First-principles data

When CuMn4S8 (F-43m) is calculated with r2SCAN, the colour CIELAB (L*) is 69, the colour CIELAB (a*) is 1, the colour CIELAB (b*) is 1 and the colour CIELAB (C*) is 1.